Calculated properties

Q: What does r2SCAN give for B trapped at a vacancy of Mo in Mo3Si (Pm-3n) (B next to 2 Si and 6 Mo)?
A: The shortest B-Si distance is 2.27 Å, the shortest B-Mo distance is 2.30 Å and the distance of B from the nearest ideal Mo site (a vacated one) is 0.88 Å.

Task: estimate the r2SCAN result for B on the Si site at the (111) twin boundary in MnP-type NiSi (with 2.63 solute atoms per square nanometre).
Answer: shortest B-Si distance 2.02 Å, shortest B-Ni distance 2.06 Å, Bader charge of the B solute -0.65 e and expansion normal to the boundary, relative to the clean one -0.19 Å